First-principles data

At the r2SCAN level, Zn₂Sr₃Si₃ (Cmcm) shows a volume of 24.9 Å³ per atom.
At the r2SCAN level, Ga₃Au₅Sr₂ (P4̄m2) shows a volume of 21.7 Å³ per atom.
At the r2SCAN level, In₂Zn₂Au₃ (C2/m) shows a volume of 19.2 Å³ per atom.
At the r²SCAN+U level, Mn₂CuRbCl₇ (I4̄m2) shows a volume of 23.6 Å³ per atom.
At the r²SCAN+rVV10 level, Cs4Pm3BiS8 (R-3m) shows a volume of 30.3 Å³ per atom.
At the r2SCAN level, Zr3Cu2Zn (Fd-3m) shows a volume of 17.4 Å³ per atom.
According to r2SCAN, Pu₂NpAs₂N₂ (C2/m) has a volume of 19.7 Å³ per atom.
According to r2SCAN, Ir₄MnCa₂Ge₃ (P4̄m2) has a volume of 17.9 Å³ per atom.
According to r²SCAN+rVV10, PaSe₂BrCl (P1̄) has a volume of 30.1 Å³ per atom.
According to r²SCAN+U, RbCo2F6 (C2/m) has a volume of 16.4 Å³ per atom.
At the r2SCAN level, Hf3ZrSb2P2 (P3m1) shows a volume of 20.7 Å³ per atom.
According to r2SCAN, Np₃CeNa₄S₈ (R3̄m) has a volume of 24.3 Å³ per atom.
At the r²SCAN+rVV10 level, ThSrCs₂Se₄ (P2/m) shows a volume of 35.5 Å³ per atom.
According to r2SCAN, CoHf₂Sb (P2₁/m) has a volume of 19.3 Å³ per atom.
According to r2SCAN, UAuGa (P63/mmc) has a volume of 19.8 Å³ per atom.
According to r2SCAN, GaNi₉Sb₂ (P4/mmm) has a volume of 12.0 Å³ per atom.
According to r2SCAN, Zn₂MgSc₂ (P4/mbm) has a volume of 19.6 Å³ per atom.
At the r²SCAN+U level, CaFe₄P₄O₁₆ (P1̄) shows a volume of 13.6 Å³ per atom.
According to r2SCAN, IrLa₂Ge₂ (C2/m) has a volume of 24.3 Å³ per atom.
At the r2SCAN level, Rh3CuIn2 (P4/mmm) shows a volume of 15.2 Å³ per atom.
At the r2SCAN level, Bi₃Pd₅ (Cmcm) shows a volume of 19.3 Å³ per atom.
According to r²SCAN+rVV10, Bi₂Sr₃O (Pbam) has a volume of 30.4 Å³ per atom.
According to r²SCAN+rVV10, Sn₂ZnBaF₈ (P1̄) has a volume of 15.3 Å³ per atom.
According to r2SCAN, UTh₂La₃N₆ (C2/m) has a volume of 17.3 Å³ per atom.